Relaxed structures from a DFT study of In on Ir's site at the 1/2⟨110⟩ edge dislocation in Ir (Fm-3m)

They can include metastable forms and reference structures, such as a clean host or a free molecule. Learned potentials proposed many of the starting structures, and made any amorphous part.

The defect in the dipole's cell (InIr743), relaxed in PBEsol with the first 508 atoms held:
744
Lattice="42.242 0 0 0.0701 26.5451 2.3458 0 0 9.383" pbc="T T T"
Ir 2.668 1.22 0.73
Ir 16.853 1.278 0.72
Ir 5.489 1.352 0.706
Ir 8.315 1.439 0.677
Ir 11.181 1.449 0.669
Ir 14.026 1.4 0.69
Ir 28.224 7.383 0.734
Ir 30.926 7.353 0.733
Ir 33.63 7.372 0.733
Ir 36.332 7.435 0.734
Ir 25.526 7.457 0.736
Ir 39.026 7.532 0.736
Ir 22.84 7.565 0.741
Ir 41.702 7.654 0.747
Ir 36.507 0.834 0.788
Ir 39.303 0.955 0.769
Ir 42.103 1.085 0.75
Ir 20.177 7.7 0.76
Ir 2.107 7.796 0.775
Ir 17.555 7.863 0.803
Ir 4.707 7.96 0.83
Ir 7.276 8.044 0.896
Ir 9.841 8.022 0.949
Ir 12.414 8.031 0.931
Ir 14.977 8.009 0.867
Ir 6.8 3.602 1.431
Ir 9.733 3.622 1.377
Ir 12.665 3.618 1.392
Ir 37.836 3.08 1.538
Ir 21.181 3.238 1.515
Ir 40.616 3.198 1.523
Ir 1.162 3.329 1.503
Ir 18.383 3.382 1.49
Ir 3.962 3.468 1.474
Ir 15.565 3.534 1.456
Ir 26.924 9.634 1.507
Ir 29.598 9.582 1.502
Ir 32.273 9.576 1.502
Ir 34.949 9.616 1.505
Ir 24.257 9.728 1.515
Ir 37.622 9.698 1.511
Ir 40.283 9.813 1.522
Ir 0.686 9.95 1.541
Ir 21.604 9.854 1.529
Ir 40.096 16.521 1.542
Ir 35.063 2.984 1.55
Ir 18.97 10.005 1.554
Ir 3.313 10.1 1.57
Ir 5.931 10.223 1.606
Ir 13.737 10.248 1.623
Ir 16.351 10.158 1.589
Ir 8.541 10.271 1.633
Ir 11.137 10.272 1.638
Ir 0.492 16.664 1.564
Ir 3.149 16.787 1.577
Ir 16.514 16.827 1.579
Ir 5.818 16.881 1.584
Ir 8.494 16.936 1.588
Ir 11.169 16.945 1.59
Ir 13.844 16.908 1.586
Ir 8.284 5.759 2.011
Ir 11.192 5.761 1.983
Ir 14.15 5.728 2.069
Ir 17.116 5.632 2.23
Ir 5.264 5.703 2.182
Ir 30.916 5.138 2.314
Ir 25.435 5.249 2.306
Ir 28.178 5.171 2.312
Ir 33.652 5.159 2.313
Ir 36.393 5.227 2.308
Ir 39.138 5.327 2.3
Ir 22.684 5.359 2.296
Ir 41.892 5.447 2.288
Ir 19.923 5.49 2.277
Ir 2.424 5.579 2.26
Ir 36.253 11.873 2.282
Ir 38.904 11.98 2.296
Ir 41.544 12.115 2.315
Ir 20.355 12.164 2.323
Ir 1.937 12.261 2.339
Ir 38.68 18.671 2.3
Ir 41.312 18.822 2.337
Ir 40.864 25.39 2.347
Ir 1.424 25.523 2.329
Ir 4.221 25.648 2.309
Ir 18.241 25.573 2.321
Ir 7.017 25.749 2.291
Ir 15.44 25.696 2.301
Ir 9.823 25.798 2.282
Ir 12.638 25.779 2.285
Ir 17.726 12.317 2.352
Ir 4.569 12.395 2.368
Ir 15.094 12.433 2.383
Ir 7.204 12.476 2.398
Ir 9.835 12.503 2.415
Ir 12.462 12.49 2.409
Ir 1.739 18.95 2.353
Ir 4.428 19.056 2.357
Ir 7.128 19.131 2.358
Ir 15.235 19.091 2.356
Ir 9.832 19.166 2.358
Ir 12.534 19.152 2.358
Ir 38.052 25.254 2.368
Ir 6.901 1.404 3.036
Ir 12.611 1.437 3.022
Ir 9.741 1.451 3.015
Ir 37.904 0.892 3.124
Ir 40.702 1.019 3.105
Ir 1.263 1.153 3.086
Ir 18.266 1.205 3.077
Ir 4.078 1.289 3.065
Ir 15.44 1.345 3.052
Ir 26.874 7.415 3.08
Ir 29.575 7.362 3.079
Ir 32.278 7.357 3.079
Ir 34.981 7.399 3.079
Ir 24.181 7.507 3.083
Ir 37.68 7.48 3.08
Ir 21.505 7.63 3.094
Ir 40.367 7.59 3.086
Ir 0.788 7.722 3.104
Ir 18.86 7.777 3.123
Ir 3.413 7.877 3.145
Ir 37.529 14.145 3.074
Ir 40.161 14.284 3.102
Ir 0.554 14.429 3.126
Ir 19.109 14.479 3.132
Ir 3.196 14.561 3.144
Ir 16.465 14.604 3.149
Ir 0.226 21.094 3.146
Ir 2.979 21.211 3.135
Ir 5.723 21.307 3.128
Ir 13.938 21.339 3.125
Ir 16.682 21.254 3.132
Ir 8.463 21.368 3.123
Ir 11.2 21.38 3.123
Ir 16.264 7.949 3.179
Ir 5.994 8.019 3.209
Ir 13.695 8.034 3.247
Ir 5.849 14.661 3.157
Ir 8.505 14.715 3.168
Ir 11.159 14.723 3.171
Ir 13.813 14.687 3.163
Ir 39.701 20.963 3.17
Ir 8.557 8.041 3.273
Ir 11.129 8.018 3.297
Ir 8.262 3.624 3.741
Ir 11.193 3.619 3.722
Ir 19.783 3.308 3.849
Ir 2.56 3.398 3.836
Ir 5.374 3.54 3.803
Ir 16.979 3.456 3.82
Ir 14.134 3.597 3.773
Ir 28.261 9.602 3.85
Ir 30.936 9.573 3.847
Ir 33.611 9.59 3.849
Ir 36.449 3.028 3.89
Ir 39.225 3.137 3.877
Ir 42.009 3.262 3.859
Ir 25.59 9.676 3.856
Ir 36.286 9.652 3.853
Ir 22.928 9.787 3.867
Ir 38.954 9.752 3.861
Ir 20.285 9.927 3.886
Ir 41.608 9.879 3.876
Ir 2.001 10.024 3.9
Ir 17.659 10.085 3.916
Ir 4.623 10.17 3.934
Ir 38.783 16.446 3.872
Ir 41.413 16.594 3.9
Ir 1.818 16.728 3.917
Ir 4.482 16.838 3.927
Ir 17.845 16.773 3.92
Ir 7.156 16.914 3.933
Ir 9.832 16.946 3.935
Ir 12.507 16.933 3.934
Ir 15.18 16.873 3.929
Ir 40.962 23.214 3.93
Ir 1.507 23.342 3.911
Ir 4.286 23.459 3.897
Ir 7.058 23.548 3.886
Ir 15.374 23.501 3.892
Ir 9.83 23.593 3.882
Ir 12.601 23.575 3.884
Ir 15.043 10.213 3.953
Ir 7.238 10.257 3.968
Ir 9.84 10.274 3.984
Ir 12.435 10.265 3.979
Ir 9.744 5.763 4.33
Ir 6.777 5.737 4.43
Ir 12.648 5.752 4.35
Ir 15.676 5.691 4.517
Ir 24.061 5.301 4.647
Ir 37.765 5.274 4.65
Ir 21.305 5.423 4.634
Ir 40.514 5.385 4.641
Ir 1.031 5.513 4.623
Ir 3.833 5.646 4.58
Ir 18.526 5.561 4.604
Ir 34.925 11.836 4.621
Ir 37.58 11.921 4.634
Ir 5.619 25.703 4.646
Ir 14.04 25.745 4.637
Ir 8.418 25.781 4.63
Ir 11.232 25.798 4.628
Ir 29.547 5.148 4.66
Ir 32.284 5.142 4.66
Ir 26.807 5.205 4.655
Ir 35.022 5.188 4.657
Ir 40.225 12.045 4.651
Ir 0.62 12.187 4.672
Ir 19.04 12.241 4.683
Ir 3.253 12.332 4.699
Ir 5.886 12.443 4.729
Ir 16.41 12.382 4.713
Ir 13.778 12.468 4.744
Ir 39.99 18.75 4.668
Ir 0.401 18.888 4.692
Ir 3.081 19.006 4.701
Ir 16.582 19.046 4.701
Ir 5.777 19.098 4.703
Ir 13.885 19.127 4.703
Ir 8.48 19.154 4.704
Ir 11.183 19.165 4.704
Ir 39.46 25.323 4.703
Ir 42.266 25.457 4.684
Ir 2.823 25.587 4.665
Ir 16.84 25.638 4.656
Ir 8.52 12.495 4.755
Ir 11.148 12.501 4.761
Ir 42.103 1.085 5.442
Ir 2.668 1.22 5.422
Ir 16.853 1.279 5.411
Ir 5.489 1.353 5.398
Ir 8.315 1.439 5.369
Ir 11.181 1.449 5.36
Ir 14.027 1.4 5.381
Ir 28.224 7.383 5.425
Ir 30.926 7.353 5.424
Ir 33.63 7.372 5.425
Ir 36.332 7.435 5.425
Ir 25.526 7.457 5.427
Ir 39.026 7.532 5.428
Ir 22.84 7.565 5.433
Ir 41.702 7.653 5.439
Ir 38.845 14.211 5.434
Ir 36.507 0.834 5.479
Ir 39.303 0.955 5.46
Ir 20.177 7.7 5.451
Ir 2.107 7.796 5.467
Ir 17.555 7.863 5.494
Ir 4.706 7.96 5.521
Ir 41.478 14.357 5.46
Ir 1.874 14.498 5.481
Ir 17.789 14.546 5.487
Ir 4.521 14.617 5.497
Ir 7.177 14.694 5.509
Ir 9.832 14.725 5.517
Ir 12.485 14.711 5.514
Ir 15.139 14.652 5.502
Ir 41.089 21.03 5.501
Ir 1.604 21.155 5.486
Ir 4.352 21.263 5.477
Ir 7.094 21.343 5.471
Ir 15.309 21.3 5.474
Ir 9.832 21.38 5.468
Ir 12.568 21.366 5.469
Ir 7.276 8.044 5.588
Ir 9.841 8.022 5.641
Ir 12.414 8.031 5.622
Ir 14.977 8.009 5.559
Ir 15.564 3.534 6.148
Ir 6.8 3.602 6.122
Ir 9.733 3.622 6.068
Ir 12.665 3.618 6.084
Ir 35.063 2.984 6.241
Ir 37.836 3.08 6.229
Ir 21.181 3.238 6.207
Ir 40.616 3.198 6.214
Ir 1.162 3.329 6.194
Ir 18.384 3.381 6.181
Ir 3.962 3.468 6.166
Ir 26.924 9.634 6.198
Ir 29.598 9.582 6.194
Ir 32.273 9.576 6.193
Ir 34.949 9.616 6.197
Ir 24.257 9.728 6.206
Ir 37.622 9.698 6.203
Ir 40.283 9.813 6.213
Ir 0.686 9.95 6.232
Ir 21.604 9.854 6.221
Ir 18.97 10.005 6.245
Ir 40.096 16.521 6.234
Ir 2.897 23.403 6.249
Ir 16.763 23.449 6.244
Ir 5.673 23.508 6.236
Ir 13.988 23.544 6.232
Ir 8.444 23.577 6.229
Ir 11.215 23.592 6.228
Ir 3.313 10.1 6.262
Ir 5.931 10.223 6.298
Ir 13.737 10.248 6.314
Ir 16.351 10.158 6.28
Ir 8.541 10.271 6.324
Ir 11.137 10.272 6.33
Ir 0.492 16.664 6.256
Ir 3.149 16.787 6.269
Ir 16.514 16.827 6.271
Ir 5.818 16.881 6.276
Ir 8.494 16.936 6.28
Ir 11.169 16.945 6.281
Ir 13.844 16.908 6.277
Ir 39.565 23.145 6.288
Ir 0.115 23.28 6.266
Ir 8.284 5.759 6.702
Ir 11.192 5.761 6.675
Ir 14.15 5.728 6.76
Ir 17.116 5.632 6.922
Ir 5.264 5.703 6.873
Ir 30.916 5.138 7.006
Ir 25.435 5.249 6.998
Ir 28.178 5.17 7.004
Ir 33.652 5.159 7.005
Ir 36.393 5.227 7
Ir 39.138 5.327 6.992
Ir 22.684 5.359 6.987
Ir 41.892 5.447 6.98
Ir 19.923 5.49 6.968
Ir 2.424 5.579 6.952
Ir 36.253 11.873 6.973
Ir 38.904 11.98 6.988
Ir 41.544 12.115 7.006
Ir 20.355 12.164 7.015
Ir 1.936 12.261 7.031
Ir 17.726 12.317 7.043
Ir 38.68 18.671 6.992
Ir 41.312 18.822 7.029
Ir 1.739 18.95 7.044
Ir 4.428 19.056 7.048
Ir 7.128 19.131 7.049
Ir 15.235 19.091 7.048
Ir 9.832 19.166 7.05
Ir 12.534 19.152 7.049
Ir 40.864 25.39 7.039
Ir 1.424 25.523 7.02
Ir 4.221 25.648 7.001
Ir 18.241 25.573 7.013
Ir 7.017 25.749 6.983
Ir 15.441 25.696 6.992
Ir 9.823 25.798 6.973
Ir 12.638 25.779 6.977
Ir 4.569 12.395 7.059
Ir 15.094 12.433 7.075
Ir 7.204 12.476 7.089
Ir 9.835 12.503 7.106
Ir 12.462 12.49 7.101
Ir 38.052 25.254 7.06
Ir 15.44 1.345 7.743
Ir 6.901 1.405 7.728
Ir 12.611 1.437 7.714
Ir 9.741 1.451 7.706
Ir 37.904 0.892 7.816
Ir 40.702 1.019 7.797
Ir 1.264 1.153 7.778
Ir 18.266 1.205 7.769
Ir 4.078 1.289 7.756
Ir 26.874 7.415 7.772
Ir 29.575 7.362 7.77
Ir 32.278 7.357 7.77
Ir 34.981 7.399 7.771
Ir 24.181 7.507 7.775
Ir 37.68 7.48 7.772
Ir 21.505 7.63 7.786
Ir 40.367 7.59 7.777
Ir 0.788 7.722 7.796
Ir 18.86 7.777 7.815
Ir 3.413 7.877 7.837
Ir 37.529 14.145 7.766
Ir 40.161 14.284 7.794
Ir 0.554 14.429 7.817
Ir 19.109 14.479 7.824
Ir 3.196 14.561 7.835
Ir 16.465 14.604 7.841
Ir 5.849 14.661 7.849
Ir 0.226 21.094 7.838
Ir 2.979 21.211 7.827
Ir 5.723 21.307 7.819
Ir 13.938 21.339 7.817
Ir 16.682 21.254 7.824
Ir 8.463 21.368 7.815
Ir 11.2 21.38 7.814
Ir 16.264 7.949 7.87
Ir 5.994 8.019 7.9
Ir 13.695 8.034 7.938
Ir 8.505 14.715 7.86
Ir 11.159 14.723 7.863
Ir 13.813 14.687 7.855
Ir 39.701 20.963 7.862
Ir 8.558 8.041 7.964
Ir 11.129 8.018 7.988
Ir 8.262 3.625 8.433
Ir 11.194 3.619 8.413
Ir 19.783 3.308 8.541
Ir 2.56 3.398 8.527
Ir 5.374 3.54 8.494
Ir 16.979 3.456 8.511
Ir 14.134 3.597 8.465
Ir 28.261 9.602 8.542
Ir 30.935 9.573 8.539
Ir 33.611 9.59 8.54
Ir 25.59 9.676 8.547
Ir 36.286 9.652 8.545
Ir 36.449 3.028 8.582
Ir 39.225 3.137 8.568
Ir 42.009 3.262 8.551
Ir 22.928 9.787 8.558
Ir 38.954 9.752 8.553
Ir 20.285 9.927 8.577
Ir 41.608 9.879 8.567
Ir 2.001 10.024 8.591
Ir 17.659 10.085 8.608
Ir 4.623 10.17 8.625
Ir 15.043 10.213 8.644
Ir 38.783 16.446 8.564
Ir 41.413 16.594 8.592
Ir 1.818 16.728 8.609
Ir 4.482 16.838 8.619
Ir 17.845 16.773 8.612
Ir 7.156 16.914 8.624
Ir 9.832 16.946 8.627
Ir 12.507 16.933 8.625
Ir 15.18 16.873 8.62
Ir 40.962 23.214 8.622
Ir 1.507 23.342 8.603
Ir 4.286 23.459 8.588
Ir 7.058 23.548 8.577
Ir 15.374 23.501 8.583
Ir 9.83 23.593 8.574
Ir 12.601 23.575 8.575
Ir 7.238 10.257 8.659
Ir 9.84 10.274 8.675
Ir 12.435 10.265 8.671
Ir 9.744 5.764 9.022
Ir 12.648 5.752 9.041
Ir 6.776 5.737 9.122
Ir 15.676 5.691 9.209
Ir 26.807 5.205 9.347
Ir 35.022 5.188 9.348
Ir 24.061 5.301 9.339
Ir 37.765 5.274 9.342
Ir 21.305 5.423 9.326
Ir 40.515 5.385 9.332
Ir 1.031 5.513 9.315
Ir 3.833 5.646 9.271
Ir 18.526 5.561 9.295
Ir 34.925 11.836 9.313
Ir 37.58 11.921 9.326
Ir 40.225 12.045 9.342
Ir 16.84 25.638 9.348
Ir 5.619 25.703 9.337
Ir 14.04 25.745 9.329
Ir 8.418 25.781 9.322
Ir 11.232 25.798 9.319
Ir 29.547 5.148 9.351
Ir 32.284 5.142 9.352
Ir 0.62 12.187 9.363
Ir 19.04 12.241 9.374
Ir 3.253 12.332 9.39
Ir 5.886 12.443 9.421
Ir 16.41 12.382 9.404
Ir 8.52 12.495 9.446
Ir 13.777 12.468 9.436
Ir 39.99 18.75 9.36
Ir 0.401 18.888 9.384
Ir 3.081 19.006 9.393
Ir 16.582 19.046 9.392
Ir 5.777 19.098 9.395
Ir 13.885 19.127 9.395
Ir 8.48 19.154 9.395
Ir 11.183 19.165 9.395
Ir 39.46 25.323 9.395
Ir 42.266 25.457 9.375
Ir 2.823 25.587 9.356
Ir 11.148 12.501 9.452
Ir 38.845 14.211 10.126
Ir 41.478 14.357 10.152
Ir 1.874 14.498 10.172
Ir 17.789 14.546 10.179
Ir 4.521 14.617 10.188
Ir 7.177 14.694 10.201
Ir 9.832 14.725 10.209
Ir 12.485 14.711 10.206
Ir 15.139 14.652 10.194
Ir 41.089 21.03 10.192
Ir 1.604 21.155 10.178
Ir 4.352 21.263 10.168
Ir 7.094 21.343 10.162
Ir 15.309 21.3 10.166
Ir 9.832 21.38 10.16
Ir 12.568 21.366 10.161
Ir 2.897 23.403 10.941
Ir 16.763 23.449 10.936
Ir 5.673 23.508 10.928
Ir 13.988 23.544 10.924
Ir 8.444 23.577 10.92
Ir 11.215 23.592 10.92
Ir 39.565 23.145 10.979
Ir 0.115 23.28 10.957
Ir 19.67 1.137 0.741
Ir 28.09 0.734 0.789
Ir 30.893 0.707 0.8
Ir 33.718 0.76 0.802
Ir 25.29 0.855 0.77
Ir 22.483 0.996 0.755
Ir 26.752 2.993 1.542
Ir 23.972 3.108 1.529
Ir 29.659 16.222 1.464
Ir 32.253 16.236 1.462
Ir 27.047 16.284 1.486
Ir 34.858 16.268 1.48
Ir 24.435 16.413 1.52
Ir 37.473 16.373 1.511
Ir 29.519 2.928 1.55
Ir 32.288 2.929 1.552
Ir 21.812 16.568 1.55
Ir 19.172 16.709 1.568
Ir 28.408 18.456 2.174
Ir 30.959 18.487 2.156
Ir 33.529 18.456 2.193
Ir 36.094 18.517 2.248
Ir 28.287 11.82 2.275
Ir 30.943 11.79 2.268
Ir 33.597 11.808 2.273
Ir 25.634 11.898 2.287
Ir 22.989 12.016 2.302
Ir 25.843 18.556 2.268
Ir 23.239 18.725 2.319
Ir 20.595 18.866 2.341
Ir 23.848 25.296 2.348
Ir 21.038 25.442 2.336
Ir 17.924 18.992 2.353
Ir 29.523 25.028 2.399
Ir 26.698 25.131 2.365
Ir 32.429 25.088 2.418
Ir 35.249 25.146 2.397
Ir 29.635 14.012 3.032
Ir 32.263 14.011 3.03
Ir 34.895 14.05 3.048
Ir 29.488 0.712 3.141
Ir 26.695 0.788 3.126
Ir 35.117 0.797 3.143
Ir 23.891 0.921 3.108
Ir 21.076 1.067 3.095
Ir 27.003 14.074 3.055
Ir 24.369 14.179 3.084
Ir 21.741 14.329 3.11
Ir 24.869 20.853 3.147
Ir 22.13 21.008 3.144
Ir 19.417 21.141 3.136
Ir 32.306 0.727 3.151
Ir 36.873 20.84 3.235
In 28.025 20.788 3.424
Ir 33.976 20.769 3.377
Ir 31.116 20.745 3.45
Ir 30.951 16.235 3.803
Ir 33.552 16.243 3.815
Ir 25.74 16.331 3.848
Ir 28.358 16.266 3.816
Ir 36.164 16.311 3.841
Ir 30.903 2.921 3.897
Ir 25.363 3.046 3.881
Ir 28.136 2.953 3.893
Ir 33.677 2.954 3.897
Ir 22.578 3.172 3.868
Ir 23.125 16.493 3.883
Ir 20.495 16.641 3.906
Ir 23.708 23.122 3.929
Ir 20.926 23.268 3.917
Ir 18.145 23.392 3.904
Ir 32.496 22.908 4.045
Ir 26.49 22.975 3.965
Ir 35.36 22.96 3.999
Ir 38.174 23.077 3.956
Ir 29.64 22.904 4.08
Ir 29.683 18.511 4.521
Ir 32.247 18.462 4.512
Ir 29.615 11.8 4.616
Ir 32.269 11.794 4.616
Ir 26.96 11.852 4.626
Ir 24.31 11.954 4.64
Ir 27.104 18.447 4.607
Ir 34.808 18.475 4.564
Ir 37.382 18.588 4.622
Ir 24.549 18.654 4.636
Ir 21.671 12.088 4.658
Ir 21.92 18.796 4.678
Ir 19.262 18.932 4.695
Ir 28.114 25.051 4.729
Ir 25.255 25.224 4.709
Ir 36.656 25.198 4.728
Ir 22.439 25.373 4.689
Ir 19.637 25.51 4.674
Ir 31.014 25.079 4.776
Ir 33.843 25.112 4.757
Ir 22.482 0.996 5.449
Ir 19.671 1.137 5.433
Ir 28.319 14.037 5.385
Ir 30.948 14.011 5.373
Ir 33.578 14.024 5.383
Ir 25.686 14.115 5.416
Ir 36.212 14.09 5.407
Ir 23.056 14.258 5.444
Ir 28.091 0.731 5.483
Ir 30.893 0.707 5.494
Ir 33.719 0.761 5.495
Ir 25.293 0.851 5.462
Ir 20.425 14.405 5.467
Ir 23.52 20.943 5.501
Ir 38.304 20.896 5.536
Ir 20.781 21.077 5.484
Ir 18.042 21.2 5.48
Ir 26.244 20.755 5.567
Ir 35.422 20.795 5.652
Ir 32.49 20.746 5.785
Ir 29.667 20.75 5.881
Ir 29.518 2.93 6.24
Ir 32.286 2.928 6.242
Ir 26.753 2.995 6.232
Ir 23.973 3.107 6.22
Ir 29.653 16.248 6.156
Ir 32.25 16.234 6.153
Ir 27.052 16.28 6.186
Ir 34.857 16.267 6.172
Ir 24.435 16.413 6.214
Ir 37.473 16.373 6.203
Ir 21.811 16.566 6.242
Ir 19.172 16.71 6.26
Ir 27.964 22.812 6.316
Ir 25.124 23.041 6.292
Ir 36.77 23.01 6.319
Ir 22.317 23.198 6.267
Ir 19.534 23.33 6.255
Ir 31.07 22.909 6.405
Ir 33.928 22.918 6.37
Ir 30.963 18.485 6.85
Ir 28.398 18.504 6.882
Ir 33.529 18.457 6.883
Ir 36.093 18.518 6.94
Ir 28.287 11.819 6.966
Ir 30.941 11.791 6.959
Ir 33.597 11.808 6.964
Ir 25.634 11.898 6.98
Ir 22.989 12.017 6.994
Ir 25.834 18.547 6.957
Ir 23.235 18.721 7.01
Ir 20.594 18.866 7.033
Ir 17.924 18.992 7.044
Ir 23.845 25.298 7.047
Ir 21.038 25.442 7.026
Ir 29.524 25.028 7.085
Ir 26.697 25.125 7.051
Ir 32.435 25.091 7.119
Ir 35.248 25.145 7.087
Ir 29.634 14.018 7.72
Ir 32.262 14.011 7.721
Ir 34.895 14.049 7.74
Ir 27.002 14.074 7.744
Ir 29.492 0.714 7.834
Ir 32.31 0.73 7.844
Ir 26.69 0.791 7.817
Ir 35.116 0.796 7.834
Ir 23.889 0.923 7.8
Ir 21.078 1.066 7.787
Ir 24.37 14.183 7.776
Ir 21.741 14.329 7.802
Ir 24.873 20.857 7.844
Ir 22.142 21.008 7.835
Ir 19.418 21.141 7.828
Ir 36.879 20.838 7.925
Ir 33.953 20.769 8.075
Ir 31.104 20.742 8.161
Ir 28.084 20.775 8.159
Ir 30.952 16.235 8.498
Ir 33.553 16.242 8.505
Ir 25.744 16.339 8.546
Ir 28.359 16.255 8.512
Ir 36.165 16.311 8.532
Ir 30.901 2.92 8.587
Ir 25.365 3.047 8.572
Ir 28.136 2.955 8.585
Ir 33.677 2.956 8.589
Ir 22.578 3.172 8.559
Ir 23.125 16.492 8.574
Ir 20.495 16.642 8.598
Ir 26.524 22.919 8.629
Ir 23.71 23.128 8.629
Ir 38.174 23.077 8.648
Ir 20.928 23.267 8.608
Ir 18.146 23.392 8.595
Ir 32.489 22.914 8.743
Ir 35.358 22.955 8.687
Ir 29.604 22.865 8.763
Ir 29.677 18.506 9.205
Ir 32.249 18.455 9.209
Ir 29.615 11.8 9.307
Ir 32.269 11.794 9.306
Ir 26.96 11.851 9.318
Ir 24.31 11.953 9.331
Ir 21.671 12.089 9.35
Ir 27.121 18.487 9.262
Ir 34.809 18.474 9.255
Ir 24.549 18.647 9.335
Ir 37.382 18.589 9.314
Ir 21.922 18.797 9.37
Ir 19.262 18.932 9.386
Ir 28.116 25.069 9.405
Ir 33.843 25.111 9.448
Ir 25.276 25.208 9.39
Ir 36.654 25.197 9.418
Ir 22.441 25.372 9.38
Ir 19.638 25.509 9.365
Ir 30.984 25.067 9.455
Ir 28.317 14.035 10.076
Ir 30.947 14.013 10.066
Ir 33.577 14.024 10.074
Ir 25.685 14.113 10.108
Ir 36.212 14.09 10.099
Ir 23.056 14.259 10.136
Ir 20.425 14.405 10.158
Ir 26.251 20.766 10.187
Ir 23.528 20.945 10.189
Ir 38.302 20.897 10.229
Ir 20.782 21.077 10.173
Ir 18.042 21.199 10.171
Ir 35.425 20.796 10.337
Ir 32.506 20.749 10.467
Ir 29.648 20.765 10.488
Ir 19.533 23.33 10.946
Ir 27.945 22.872 10.968
Ir 25.141 23.041 10.99
Ir 36.769 23.011 11.01
Ir 22.315 23.196 10.961
Ir 31.061 22.898 11.107
Ir 33.935 22.92 11.064
